Computed values

Calculations on Ag₂F₅OSb (Imm2) with SevenNet-0+D3(BJ) (machine-learned potential) yield a ΔE_f of -1.5 eV/atom.
Calculations on Ni₄RuTa (F-43m) with LAK (remark: doubtful: it includes the strain energy of another functional's geometry) yield a ΔE_f of -0.1 eV/atom.
With DFT-r2SCAN, we obtain for Ni2PdAgIn2 (Amm2) a ΔE_f of -0.1 eV/atom.
With HSE06+D3(BJ), we obtain for ordered Mo₀.₇₅W₀.₂₅Se₂ (P-6m2) (remark: doubtful: it includes the strain energy of another functional's geometry) a ΔE_f of -0.7 eV/atom.
Calculations on CaCu₄O₆Pb (Pmm2) with DFT-PBEsol yield a ΔE_f of -1.1 eV/atom.
With r2SCAN+SOC, we obtain for AlCa₅Pb₄ (P4/mmm) a ΔE_f of -0.6 eV/atom.
Calculations on Au₂PtSc₃ (P4/mmm) with DFT-PBEsol yield a ΔE_f of -1.0 eV/atom.
Calculations on Sn3Hg3Se2Te4 (Cm) with MS0 (remark: doubtful: it includes the strain energy of another functional's geometry) yield a ΔE_f of -0.2 eV/atom.
With DFT-PBEsol, we obtain for Ta2W3Mo4 (P-3m1) a ΔE_f of -0.1 eV/atom.
With DFT-r2SCAN, we obtain for As₂NiSrV (I-4m2) a ΔE_f of -0.9 eV/atom.
With MACE-MPA-0 (machine-learned potential), we obtain for C₄CrHfZr₂ (P1) (P1 order) a ΔE_f of -0.5 eV/atom.
With DFT-r2SCAN, we obtain for C₃Cr₄N₃V₂ (P3m1) a ΔE_f of -0.4 eV/atom.
Calculations on ordered Mo₀.₂₅W₀.₇₅Co₂ (P-4m2) with DFT-HSE06 (remark: doubtful: it includes the strain energy of another functional's geometry) yield a ΔE_f of 0.1 eV/atom.
Calculations on As₃Ba (P2₁/c) with DFT-r2SCAN yield a ΔE_f of -0.8 eV/atom.
With TM, we obtain for B₂GeMgO₆ (R-3) a ΔE_f of -2.4 eV/atom.
With DFT-r2SCAN, we obtain for In8P7Sb (P-4m2) a ΔE_f of -0.3 eV/atom.
Calculations on C₈H₁₈N₂Se₄ (C2/m) with vdW-DF-C09 (remark: doubtful: it includes the strain energy of another functional's geometry) yield a ΔE_f of -0.1 eV/atom.
With MACE-MPA-0 (machine-learned potential), we obtain for CrN₄NbV₂ (C2/m) a ΔE_f of -0.8 eV/atom.
With optB88-vdW, we obtain for Ge₂IrPtSi₂ (R-3m) (remark: doubtful: it includes the strain energy of another functional's geometry) a ΔE_f of -0.2 eV/atom.
Calculations on Mn7Ni (Im-3m) with PET-OMat-S (machine-learned potential) yield a ΔE_f of 0.1 eV/atom.
With DFT-HSE06, we obtain for Ti5Mo4Ru (P4/mmm) a ΔE_f of -0.1 eV/atom.
With rSCAN, we obtain for Mg₂O₃Ta (P-3m1) (remark: doubtful: it includes the strain energy of another functional's geometry) a ΔE_f of -2.5 eV/atom.
With DFT-HSE06, we obtain for Hg2Zn2S3Te (P4mm) (remark: doubtful: it includes the strain energy of another functional's geometry) a ΔE_f of -0.3 eV/atom.
Calculations on Mg2CdZnTe4 (Cm) with PET-MAD-S 1.6 (machine-learned potential) yield a ΔE_f of -0.8 eV/atom.
Calculations on Al₃Ga₂MnY₃ (P-62m) with DFT-PBEsol yield a ΔE_f of -0.6 eV/atom.
Calculations on As₆B₃Ga₂In (P3m1) with PET-OMat-S (machine-learned potential) yield a ΔE_f of 0.1 eV/atom.
Calculations on Br₅GaSn (Immm) with optB88-vdW (remark: doubtful: it includes the strain energy of another functional's geometry) yield a ΔE_f of -1.0 eV/atom.
Calculations on Al₂BaO₈Sn₂ (P-3) with DFT-PBEsol yield a ΔE_f of -2.3 eV/atom.
With mBEEF, we obtain for Zn7S5Se2 (C2/m) (remark: doubtful: it includes the strain energy of another functional's geometry) a ΔE_f of -0.4 eV/atom.
With DFT-HSE06, we obtain for BaCa3O4 (Cmmm) (remark: doubtful: it includes the strain energy of another functional's geometry) a ΔE_f of -2.8 eV/atom.
Calculations on Co₃MnNi₃Ru (Amm2) with DFT-r2SCAN (remark: doubtful: it includes the strain energy of another functional's geometry) yield a ΔE_f of 0.0 eV/atom.
With optPBE-vdW, we obtain for Fe₄Mn₅Ni (P4/mmm) a ΔE_f of 0.1 eV/atom.